With ωB97X-D3(BJ), we obtain for the transition state of the gas-phase protolysis Pt(MeCp)(CH3)3 + (CH3)3CNH2 → Pt((CH3)3CNH)(MeCp)(CH3)2 + CH4 (reaction path with spin multiplicity 1) a Pt-C distance (breaking bond) of 2.37 Å, a Pt-C Mayer bond order (breaking bond) of 0.46, a H-N distance (breaking bond) of 1.39 Å, a H-N Mayer bond order (breaking bond) of 0.29, a Pt-N distance (forming bond) of 2.11 Å and a Pt-N Mayer bond order (forming bond) of 0.58.
With ωB97X-D3(BJ), we obtain for the gas-phase protolysis Pt(CH3)2(CO)2 + HI → Pt(CH3)I(CO)2 + CH4 a Pt-C distance (reacting bond in the first reactant) of 2.09 Å, a Pt-C Mayer bond order (reacting bond in the first reactant) of 0.88, a Hirshfeld charge on the Pt in the first reactant of 0.27 e, a H-I distance (reacting bond in the second reactant) of 1.61 Å and a H-I Mayer bond order (reacting bond in the second reactant) of 0.99.
Calculations on the transition state of the gas-phase silylation Pt(CH3)2(cod) + SiHCl3 → Pt(SiCl3)(CH3)(cod) + CH4 (singlet path, step 2 of 2; cod: 1,5-cyclooctadiene) with ωB97X-D3(BJ) yield a Pt-C distance (bond that the reaction breaks) of 2.25 Å, a Pt-C Mayer bond order (bond that the reaction breaks) of 0.60, a H-Si distance (bond that the reaction breaks) of 2.77 Å, a H-Si Mayer bond order (bond that the reaction breaks) of 0.05, a Pt-Si distance (bond that the reaction forms) of 2.36 Å and a Pt-Si Mayer bond order (bond that the reaction forms) of 0.77.
With ωB97X-D3(BJ), we obtain for the gas-phase ligand exchange Pt(CH3)3Cp + AlCl3 → Pt(CH3)2CpCl + Al(CH3)Cl2 a Pt-C distance (reacting bond in the first reactant) of 2.05 Å, a Pt-C Mayer bond order (reacting bond in the first reactant) of 0.94, a Hirshfeld charge on the Pt in the first reactant of 0.49 e, a Al-Cl distance (reacting bond in the second reactant) of 2.07 Å, a Al-Cl Mayer bond order (reacting bond in the second reactant) of 1.27 and a Hirshfeld charge on the Al in the second reactant of 0.54 e.
Calculations on gaseous Pt(CO)2(PMe3) (name: dicarbonyl(trimethylphosphine)platinum) with ωB97X-D3(BJ) yield a Pt-C distance (center to ligand) of 1.921 Å, a Pt-P distance of 2.308 Å, a C-Pt-C angle of 128 degrees, a smallest C-Pt-P angle of 115 degrees and a largest C-Pt-P angle of 117 degrees.
Calculations on the gas-phase silylation Pt(MeCp)(CH3)3 + Si2Cl6 → Pt(SiCl3)(MeCp)(CH3)2 + SiCl3CH3 with ωB97X-D3(BJ) yield a Pt-C distance (reacting bond in the first reactant) of 2.05 Å, a Pt-C Mayer bond order (reacting bond in the first reactant) of 0.95, a Hirshfeld charge on the Pt in the first reactant of 0.49 e, a Si-Si distance (reacting bond in the second reactant) of 2.31 Å, a Si-Si Mayer bond order (reacting bond in the second reactant) of 0.90 and a Hirshfeld charge on the Si at the reaction site in the second reactant of 0.24 e.
With ωB97X-D3(BJ), we obtain for the transition state of the gas-phase ligand exchange PtH(CH3)(cod) + SiH4 → PtH2(cod) + SiH3CH3 (singlet path, step 2 of 2; cod: 1,5-cyclooctadiene) a Pt-C distance (bond that the reaction breaks) of 2.37 Å, a Pt-C Mayer bond order (bond that the reaction breaks) of 0.31, a Si-H distance (bond that the reaction breaks) of 2.41 Å, a Si-H Mayer bond order (bond that the reaction breaks) of 0.08, a Pt-H distance (bond that the reaction forms) of 1.62 Å and a Pt-H Mayer bond order (bond that the reaction forms) of 0.74.
Calculations on the gas-phase protolysis Pt(CH3)CpF2 + HF → PtCpF3 + CH4 with ωB97X-D3(BJ) yield a Pt-C distance (reacting bond in the first reactant) of 2.04 Å, a Pt-C Mayer bond order (reacting bond in the first reactant) of 0.91, a Hirshfeld charge on the Pt in the first reactant of 0.59 e, a H-F distance (reacting bond in the second reactant) of 0.93 Å and a H-F Mayer bond order (reacting bond in the second reactant) of 0.97.